DFT results

[r2SCAN] tetragonal Ti₄VAlTe₂ [I4/mcm]: bulk modulus = 118 GPa